When the (V_O–V_O) defect complex in α-Al₂O₃ (net magnetization 1 μB (q = +3), 0 μB (q = +2)) is calculated with HSE06 hybrid DFT (remark: one charge is never the lowest (negative U); the pair isn't bound at some charges), the mass-weighted structural difference ΔQ = (Σ mi ΔR_i²)^½ between charge states +3 and +2 is 1.84 amu^½ Å and the maximum ionic displacement between the +3 and +2 charge states is 0.19 Å. We ran HSE06 on r²SCAN geometries on an O atom (neighbours Ga at 1.88 Å (which has 4 O), In at 2.10 Å (5 O), In at 2.14 Å (5 O); 3.61 Å from the defect) at an O vacancy holding one H (charge -1; as H on metal; the missing O was bonded to 2 In, 1 Ga and 1 Zn; nearest metals In at 1.7 Å, Ga at 2.0 Å, In at 2.4 Å, Zn at 2.7 Å and Zn at 3.4 Å) in low-density a-InGaZnO₄ model with ρ = 4.75 g·cm⁻³ (remark: such values missed their lab check; a learned potential made the glass; it may ionize in a larger cell; metals trap two of the electrons, and in HSE06 such forms are almost never as stable as charge +1) and found that its ¹⁷O quadrupolar coupling constant C_Q is 5.51 MHz and its ηQ is 0.64. We ran PBEsol ΔSCF on r²SCAN geometries on the (Mg_Zr–C_O) defect complex in monoclinic ZrO₂ (charge -2, on the O site with 3 Zr at 2.05 to 2.16 Å, atom: C with 1 O at 1.54 Å and 3 Zr at 2.17 to 2.34 Å, part of the defect) (remark: such values missed their lab check; less sure, as charge may have moved towards the hole) and found that its C 1s core-level shift with respect to the carbon interstitial in the +4 charge state is -9.15 eV. We ran PBEsol on HSE06 geometries on the (Al_Sn–Al_Sn) defect complex in tetragonal rutile SnO₂ (charge 0, spin 1, about C1 symmetry, nucleus: Sn with 6 O at 2.06 to 2.10 Å, 3.54 Å from the atom with the most spin) (remark: not a gapped ground state in this method) and found that its Voronoi spin population of the atom is -0.002 electrons. We ran RPBE on rescaled r²SCAN geometries on the C-O pair (C off-centre on a vacant Ni site and O off-centre on a vacant Ni site) in NiSi in Pnma (MnP type structure, 96-site supercell, 2.78 Å apart, on lattice sites 2.65 Å apart, sharing no host neighbours, C beside 4 Si and 1 Ni, O beside 3 Si) (remark: not checked against measurements; may include binding to the vacancies beside the guests; the interaction reaches far, so further shells and periodic images may matter) and found that its binding energy (positive for attraction) is 0.642 eV. When an ordered monolayer of the silanetriol C11H24O3Si (O-H* + R-Si(OH)3 → O-Si(OH)2R* + H2O, R = undec-10-enyl) on OH-saturated 4H-SiC(0001), each outermost Si carrying one OH (coverage 4.88 molecules nm⁻², 2 per surface cell) is calculated with rev-vdW-DF2 (remark: on the hexagonally stacked one of this polytype's two terraces; the silanes aren't cross-linked), the number of gauche defects in the tails is 0 per cell, the ⟨N_bonds⟩ (molecule–surface) is 1 per molecule and the mean bond length between adsorbate Si and surface O is 1.65 Å. We ran r²SCAN+rVV10 on polar orthorhombic (Pca21) ZrO2 with Y on 12.5% of the cation sites and compensating vacancies on 3.12% of the O sites (clamped to the polar phase's (001) plane at 0% biaxial strain, in its own lowest orientation, one quasi-random Zr28Y4O62 cell) and found that its mean net Bader charge of Y is 2.26 e, its mean net Bader charge of Zr is 2.68 e and its mean net Bader charge of O is -1.35 e. We ran PBE0-D3(BJ)/SMD//B3LYP-D4 with no outer waters on the aqueous equilibrium [Zr(OH)4(H2O)2] + C3H7NO3 ⇌ [Zr(C3H6NO3)(OH)3(H2O)] + 2 H2O (ligand, in any protonation state: L-serinate) (remark: not checked against measurements, and ωB97M-V/SMD's mean absolute error on binding constants is 9.3 log units) and found that its log K value for the reaction at 25 °C is 7.0. We ran binary-encounter-Bethe (BEB) theory on G0W0 levels//ωB97X-D3(BJ) on gaseous PHBr2 (name: dibromophosphine) (remark: not checked against measurements) and found that its 10 eV total electron ionisation (EI) cross-section is 0.0133 Å², its 12 eV total electron ionisation (EI) cross-section is 0.739 Å², its 15 eV total electron ionisation (EI) cross-section is 2.79 Å², its 20 eV total electron ionisation (EI) cross-section is 6.05 Å², its 30 eV total electron ionisation (EI) cross-section is 9.99 Å² and its 50 eV total electron ionisation (EI) cross-section is 12.5 Å². When the (N_O–Li_Ga) defect complex in β-Ga₂O₃ (charge +1, spin 1, on the Ga site with 4 O at a mean 1.84 Å and the O site with 3 Ga at a mean 1.91 Å, about C1 symmetry, nucleus: Ga with 4 O at 1.80 to 1.99 Å, 2.74 Å from the atom with the most spin) is calculated with PBEsol on HSE06 geometries, the nuclear quadrupole coupling constant (NQCC) of gallium-69 is 57.7 MHz and the Voronoi spin population of the atom is 0.033 electrons. We ran HSE06 on r²SCAN geometries on an O atom (bonded to 2 Ga and 2 Zn; 3.07 Å from the defect) at interstitial H (charge +1; as a hydroxyl; nearest metals Zn at 2.4 Å, Ga at 2.4 Å, Zn at 2.5 Å, Zn at 2.7 Å and Ga at 2.9 Å) in amorphous gallium-zinc oxide (1:2 Ga:Zn) (remark: such values missed their lab check; a learned potential made the glass) and found that its ¹⁷O quadrupolar coupling constant C_Q is 3.03 MHz. We ran ωB97X-D3(BJ) on the gas-phase TS for protolytic formation of Al(CH₃S)(CH₃)₂ from Al(CH₃)₃ and CH₃SH with release of CH₄ (reaction path with 2S+1 = 1) and found that its unsigned imaginary frequency νi is 1156 cm⁻¹, its length of the additional Al-H bond between the two reactants is 1.84 Å, its Mayer bond order of the additional Al–H bond between the two reactants is 0.14 and its Σq_Hirshfeld (atoms of reactant 1) is -0.07 e. When an N atom (bonded to 1 N at 1.40 Å and 3 Ti at 2.01 to 2.07 Å; 2.6 Å from the defect's centre; in the electrode's outer plane) at interstitial O (0.3 Å into the electrode from the electrode's outer plane) in a stack of MIM structure with a monoclinic HfO₂(010) dielectric, TiN(001) electrodes and 7.5 × 10¹⁴ cm⁻² of excess O is calculated with r2SCAN meta-GGA (remark: one small model of the interface; includes a wider rearrangement of the stack; atoms move off their sites), the ground-state Bader charge of N is -0.97 e. We ran HSE06 hybrid DFT on interstitial H at the Σ3 (111)[1-10] symmetric tilt grain boundary in diamond-cubic Si (charge state 0, one solute atom per 1.16 nm²) (remark: not checked against measurements) and found that its impurity segregation energy at the preferred site with respect to an interstitial position in bulk Si (negative = exothermic) is -0.02 eV. When S_Ge at the perfect screw dislocation in Ge in Fd-3m (Burgers vector 1/2⟨110⟩, line along ⟨110⟩, core structure: glide set, reconstructed with a double period, one defect per 16.1 Å of line) is calculated with HSE06 on r²SCAN geometries (remark: not checked against measurements; an electronic state is unsure), the equilibrium charge state q at the dislocation core for EF = E_VBM + 48% of Eg is 0.00 e, the most stable charge state in the bulk with the Fermi level 48% of the way up the gap is 1 e, the Fermi level above the bulk VBM at which the defect in the bulk changes between charge states +2 and +1 is 0.33 eV and the Fermi level above the bulk VBM at which the defect in the bulk changes between charge states +1 and 0 is 0.44 eV. When an O atom (bonded to 3 Zn; to 4 Zn without the defect; 3.51 Å from the defect) at interstitial H (charge +1; as a hydroxyl; nearest metals Zn at 2.3 Å, Zn at 2.4 Å, In at 2.7 Å, Zn at 2.9 Å and Zn at 3.2 Å) in amorphous indium-zinc oxide (1:3 In:Zn) is calculated with r2SCAN meta-GGA (remark: such values missed their lab check; a learned potential made the glass; includes a lasting rearrangement of the glass), the ¹⁷O quadrupolar coupling constant C_Q is 4.07 MHz and the ηQ is 0.59.